First-principles data

When the reaction O-Hf(C5H5)(NMe2)2* + H2O → O-Hf(NMe2)2(OH)* + CpH (co-reactant's ligand exchange; following O-H* + HfCp(NMe2)3 → O-Hf(C5H5)(NMe2)2* + HNMe2; the grafted Hf is bonded to one O of the surface) on alpha-cristobalite SiO2 (101) surface, single silanol coverage 4.9 /nm² (1.63 nm² supercell) is calculated with rev-vdW-DF2//r²SCAN+rVV10 (remark: not checked against measurements), the adsorption energy prior to reaction, negative for binding is -0.72 eV, the E_rxn (separated products vs. separated reactants) is 0.12 eV, the energy of reaction from isolated reactants to isolated products, at the best site identified is 0.09 eV, the reaction energy to the adsorbed product state, referenced to the separated reactants, before desorption is -0.34 eV and the desorption energy of the gaseous product is 0.45 eV.
When the etch step (*Ge)(*GeH)GeF2 + HCl(g) → (*Ge)GeClF2 + *GeH2 (HCl breaking the Ge-Ge chain bond; once the site has reacted with 1 HF) on H/Ge(110) at a coverage of one H on every top-layer Ge atom (cell area 1.36 nm²) is calculated with HSE06-D3(BJ)//r²SCAN+rVV10 with a ωB97M-V cluster correction (remark: not checked against measurements), the pre-reaction adsorption energy (negative = favorable) is -0.24 eV and the energy of the product state with respect to the non-interacting reactants is 0.49 eV.